{"formula": "BN", "sg": "F-43m", "case": "B on N's site, charge +3, spin 1/2, about C1 symmetry, nucleus: B with 3 N at 1.52 to 1.57 Å and 1 B at 1.74 Å, 1.74 Å from the atom with the most spin", "xc": "HSE06", "remark": "this charge is never the stable one; in a test radical the isotropic part was over 25% off the all-electron value", "principal ¹¹B hyperfine coupling constant of smallest magnitude [MHz]": 25.8, "intermediate-magnitude principal value of the ¹¹B hyperfine tensor [MHz]": 27.9, "principal ¹¹B hyperfine coupling constant with the largest absolute value [MHz]": 80.9, "core-polarization contribution to the ¹¹B isotropic hyperfine coupling constant [MHz]": -21.8}